Crystal & Space group & System & Method & Result \\
\hline
Cl & Fmmm & at 2 GPa & PBE+D3(BJ) & density of states within about 0.4 eV of the Fermi level 0.446 states/eV per atom; highest zone-centre vibration of the computed cell 340.2 cm⁻¹ \\
rhombohedral WTeSe$_6$ & R$\bar{3}$ & - & PET-OMAD-S (machine-learned potential) & lowest optical phonon at the zone centre (negative if imaginary) 61.81 cm⁻¹ \\
In2Ga3AlP6 & P3m1 & - & PET-MAD-S 1.6 (machine-learned potential) & bulk modulus 74 GPa \\
rhombohedral HfZrCN & R3m & (0001) in-plane biaxial strain of -2% & PBE & energy relative to the unstrained cell 16.61 meV/atom; mean in-plane stress, positive in tension -11.03 GPa \\